Computed values

Within r²SCAN+rVV10, adsorbed SiH2Cl2 on bare Ag(111) (coverage 0.87 per nm², intact) is found to have a shortest nonbonded distance from adsorbate Cl to surface Ag of 3.19 Å, a largest change in Si-H bond length on adsorption of 0.010 Å and a largest change in Si-Cl bond length on adsorption of 0.007 Å.